| Compound | Case | Theory | Remark | Result |
|---|---|---|---|---|
| aqueous [Ga(C3H3O4)(H2O)5]²⁺ | octahedral, singlet, ligand bound by 1 carboxyl O, protonated at carboxyl O; ligand, in any protonation state: malonate | ωB97M-V/SMD//B3LYP-D4 with no outer waters | - | IAO-derived charge on the gallium atom 1.39 e; intrinsic atomic orbital charge on the malonate ligand -0.48 e; mean net charge per inner-sphere water molecule in the intrinsic atomic orbital basis 0.22 e; IAO charge on the most positive H 0.456 e |
| free-standing (0001) film of 6 cation layers cut from layered hexagonal (P63/mmc) ZnO | indexed on a 3.4 × 3.4 × 4.4 Å cell, bare | LDA on r2SCAN+rVV10 geometries | not checked against measurements | surface energy per unit area (mean of both faces) 0.65 J/m²; energy relative to bulk wurtzite (P63mc) 260.9 meV per cation; energy of the crystal that it was cut from relative to the bulk wurtzite (P63mc) phase 123.7 meV per cation; size of the vacuum-level shift from one face to the other 0.01 eV |
| monoclinic ZrO2 | Ni_i | DFT-HSE06 | a lower state may be missing; less sure for a partly filled d or f shell; the host's gap may be too narrow; this method missed its lab check | trap level Et − Ev (3+/2+) 0.53 eV; trap depth Ec − Et (3+/2+) 4.74 eV; trap level Et − Ev (2+/+) 2.81 eV; trap depth Ec − Et (2+/+) 2.46 eV; trap level Et − Ev (+/0) 4.44 eV; trap depth Ec − Et (+/0) 0.83 eV |
| single gas-phase pair of neutral Zr and Te atoms | lowest electronic state found, classical scattering by the repulsive part of the potential, by centre-of-mass energy | scalar-relativistic CCSD(T) | not checked against measurements; less sure, as one determinant describes the pair poorly | σMT(E = 100 eV) 5.66 Å²; σMT(E = 300 eV) 3.49 Å²; σMT(E = 1000 eV) 1.90 Å²; σMT(E = 3000 eV) 1.02 Å² |